{"formula": "amorphous InGaZnO4 with a low mass density of 4.75 g cm⁻³", "case": "Zn atom (bonded to 3 O at 1.86 to 1.96 Å), defect-free, melt-quenched sample 4", "xc": "LAK on r²SCAN geometries", "remark": "such values missed their lab check; a learned potential made the glass", "quadrupole coupling C_Q of ⁶⁷Zn [MHz]": 50.4}